Simulation summary

Crystal; Symmetry; Theory; Enthalpy of formation [eV atom⁻¹]; experiment
zircon-type dysprosium orthoarsenate; -; DFT-r2SCAN; -2.6; -
PtZn2Ga; F-43m; DFT-r2SCAN; -0.3; -
Tb2Rh4Ga3; Cmce; DFT-r2SCAN; -0.9; -
GdCo3ZnB; P6/mmm; DFT-r2SCAN; -0.3; -
Cu5ZnP; P4/mmm; DFT-r2SCAN; -0.1; -
Ni4Ta2O9; P-3c1; r²SCAN+U; -2.2; -
MgRh2; P6_3/mmc; r²SCAN+rVV10; -0.3; -
AsTeSe; C2/m; r²SCAN+rVV10; 0.0; -
PrPd2O4; I41/a; DFT-r2SCAN; -1.7; -
Tm6Cu16Al7; Fm-3m; DFT-r2SCAN; -0.4; -
Lu6Te2S; P2_1/c; DFT-r2SCAN; -1.0; -
Y2BiO2; I4/mmm; DFT-PBEsol; -2.8; -
Rb2IrN2; P-3m1; DFT-r2SCAN; -0.1; -
Mg2Zr; I4/mmm; DFT-r2SCAN; 0.0; -
CaSe (calcium monoselenide); P6_3/mmc; DFT-HSE06; -2.1; CaSe (Fm-3m): formation enthalpy -88 kcal/mol (298 K)
Hf2N2S; Immm; DFT-r2SCAN; -2.0; -
Au3HfTe4; P-43m; DFT-r2SCAN; -0.4; -
AgZn2InSe4; I-42m; DFT-r2SCAN; -0.7; -
gray As; R-3m; r²SCAN+rVV10; 0.0; As (yellow): formation enthalpy 14.6 kJ/mol (298 K)
GaTi3N2; P63/mmc; DFT-r2SCAN; -1.5; -
Mg2CdZnS4; Pmn21; r²SCAN+rVV10; -1.3; -
Ca3V2O7; Cmc2_1; r²SCAN+U; -3.0; -
CaZn7O8; P3m1; DFT-HSE06; -1.7; -
Tb2CoOs3; R-3m; DFT-r2SCAN; -0.3; -
Sc3SeS2; Immm; DFT-r2SCAN; -2.0; -
Nd3Ni2Ge2; Pbcm; DFT-r2SCAN; -0.7; -
TaTc; Pm-3m; DFT-r2SCAN; -0.6; -
Ca3ZnTe4; P-43m; r²SCAN+rVV10; -1.3; -
Cu2In2Se3S; C2; r²SCAN+rVV10; -0.6; -
RbAlP; P63/mmc; DFT-r2SCAN; -0.4; -
RbAl(SeO4)2; P-3m1; r²SCAN+rVV10; -1.5; -
Ba4P2O; Pbca; r²SCAN+rVV10; -1.7; -